Calculated properties

crystal & space group & theory & result & measured \\
\hline
CrSiB & Cmcm & PBE & volume 9.6 Å^3/atom & - \\
NbFeCoGe & F4̄3m & r2SCAN & site magnetic moment (max.) 1.23 Bohr magnetons; magnetization 0.45 T; abs((N_↑ − N_↓)/(N_↑ + N_↓)) at EF 98 %; energetic preference for ferromagnetism over the lowest-lying alternative ordering 25.1 meV per magnetic atom & - \\
K₃NaFeCl₆ & C2 & r2SCAN+U+rVV10 & ρ 1.80 g/cm^3; energy relative to competing phases 174 meV/atom & K3NaFeCl6 (rinneite, R-3c): density = 2.35 g/cm³ (specific gravity) \\
Mg₃TeO₆ & R3̄ & r2SCAN+rVV10 & magnetic moment 0.00 μ_B/atom & - \\
RbNaBe2O3 & Pna21 & r2SCAN+rVV10 & computed minimum vertical gap between the valence and conduction bands 3.37 eV & - \\
KF3 & R-3m & r2SCAN & magnetic moment 0.00 μ_B/atom & - \\
K₂LiAlN₂ & Ibam & HSE06 & computed Eg 2.74 eV & - \\
NaCl-type RbBr & - & a learned potential, Reuss's bound at 300 K, on a structure that the potential relaxed and DFT didn't & Reuss bulk modulus at 300 K from a machine-learning interatomic potential 14.3 GPa & bulk modulus = 13.23 GPa (rocksalt, 298 K, isothermal, from compiled elastic constants) \\
Cs₄TaS₄Cl & Pmc2₁ & r2SCAN & magnetic moment 0.00 μ_B/atom & - \\
alpha-SnTe & - & r2SCAN & bulk modulus 31 GPa & SnTe (rock-salt, Fm-3m): bulk modulus = 42 GPa \\
Li₃Fe₂O₅ & C2/m & r2SCAN & ρ 4.16 g/cm^3; E_coh 4.70 eV/atom & - \\
MgCr2S4 & Fd-3m & PBE & site magnetic moment (max.) 2.72 Bohr magnetons; magnetization 0.53 T; energetic preference for ferromagnetism over the lowest-lying alternative ordering 5 meV per magnetic atom & - \\
Sr₂MnReO₆ & I4/mmm & PBE & magnetic moment 0.23 μ_B/atom & Sr2MnReO6 (double perovskite, P21/c): saturation moment per atom = 0.28 μB (4.2 K, at 5 T) \\
KRhS₂ & R3̄m & DD-r2SCANH with spin-orbit coupling & Eg^dir − Eg (DD-r2SCANH) 0.19 eV & - \\
CoMnO3(OH) & P21/m & r2SCAN & magnetic moment 0.00 μ_B/atom & - \\
TiNb₃Ru₄ & Im3̄m & PBE & magnetic moment 0.00 μ_B/atom & - \\